orthorhombic Cs2In2As2O7 (space group No. 44) by DFT (r2SCAN) => quadrupole coupling size (As) 175 MHz, highest NQR line (As) 87.7 MHz